Calculated properties

r2SCAN+rVV10 predicts that a free-standing (011) film of 8 cation layers cut from polar orthorhombic (Pca21) HfO2 (polar axis c, with 1 × (F⁻ added on the positive face and H⁺ added on the negative face) per 37 Å² cell) (remark: not checked against measurements; sensitive to the arrangement of H) has a vacuum level on the side the polarization points toward minus that on the opposite side of 2.55 eV.
PBEsol on r2SCAN+rVV10 geometries gives a freestanding (101)-oriented ZrO2 thin film 4 cation layers thick, cut from the ferroelectric orthorhombic Pca2_1 phase (polar axis c, with 1 × (OH⁻ added on the positive face and H⁺ added on the negative face) per 37 Å² cell) (remark: not checked against measurements; sensitive to the arrangement of H) a vacuum level on the side the polarization points toward minus that on the opposite side of -0.19 eV.
r2SCAN on r2SCAN+rVV10 geometries predicts that a freestanding (101)-oriented Hf0.5Zr0.5O2 thin film 8 cation layers thick, cut from the ferroelectric orthorhombic Pca2_1 phase (polar axis c, Hf and Zr in alternate planes, with 1 × (O replaced by 2 F) on each face per 37 Å² cell) (remark: not checked against measurements; it may have no barrier to the lower form; only metastable) has a vacuum level on the side the polarization points toward minus that on the opposite side of -1.86 eV.
LDA on r2SCAN+rVV10 geometries predicts that a freestanding AlN thin film with (0001) orientation and 4 cation layers derived from the wurtzite structure (P63mc) (2×2 cell, with 3 × (F⁻ added on the positive face and H⁺ added on the negative face) per 33 Å² cell) (remark: not checked against measurements; sensitive to the arrangement of H) has a vacuum level on the side the polarization points toward minus that on the opposite side of 4.83 eV.